At the r2SCAN meta-GGA level, a free-standing (010) slab, 0.64 nm thick, of AlCu3 [Pmmn, orthorhombic] ([001] transport at 300 K, Al/Cu-terminated on both sides, 5 atomic layers, axes chosen so that a is shorter than b) (remark: not checked against measurements) shows a Sharvin conductance per width GSh/W at a Fermi-level offset of -0.2 eV of 8.38 G₀/nm, a Sharvin conductance per width GSh/W at a Fermi-level offset of -0.1 eV of 8.51 G₀/nm, a Sharvin conductance per width GSh/W at a Fermi-level offset of +0.1 eV of 7.11 G₀/nm and a Sharvin conductance per width GSh/W at a Fermi-level offset of +0.2 eV of 7.30 G₀/nm. At the ωB97X-D3(BJ) level, the saddle point for the gas-phase GeH4 + TiCl4 → GeH3Cl + TiHCl3 ligand-exchange reaction (singlet PES) shows an imag. freq. (abs. value) of 262 cm-1, a r(Ge–Ti) for the extra bond linking the two reactants of 2.99 Å, a Mayer bond order for the additional inter-reactant Ge-Ti bond of 0.26 and a total Hirshfeld charge of the reactant 1 fragment of 0.16 e. At the HSE06 hybrid DFT level, K at the B position (K_B) in zinc blende BP [F-43m, cubic] (remark: not converged with the cell's size) shows a ZPL (h⁺ capture at q = -1) of 1.13 eV. At the BEEF-vdW on rescaled rev-vdW-DF2 geometries level, F out-diffusion at the Si-terminated C54-TiSi2(111) surface (axes a < b < c, 1.5 F atoms/nm², from its most stable site 2.15 to 4.3 Å deep to that up to 2.15 Å deep) (remark: not checked against measurements; the clean surface is partly reconstructed; a host atom moved far off its site; a lower route may have been missed; not the effective barrier, as the route passes a lower minimum that would trap the atom) shows an energy of the saddle point relative to the starting site, without zero-point energy of 0.71 eV.